At the DFT-r2SCAN level, Sc6Ge2SbSe3 in C2/m shows a permittivity at 633 nm (ε1) of 5.0 and a permittivity at 633 nm (ε2) of 14.
According to r²SCAN+U, trigonal SrCdCoF6 in P-31c has a magnetisation of 0.25 T.
According to DFT-r2SCAN, cubic MgRhCu2 in F-43m has a reflectance (450 nm) of 53 %, a reflectance (550 nm) of 56 %, a reflectance (633 nm) of 62 % and a reflectance (650 nm) of 62 %.
According to r²SCAN + spin-orbit coupling, rhombohedral LiAcNI in R3m has a valence spin splitting of 250 meV, a valence spin splitting coefficient α of 1.1 eV Å, a conduction spin splitting of 0.00 meV and a conduction spin splitting coefficient α of 0.08 eV Å.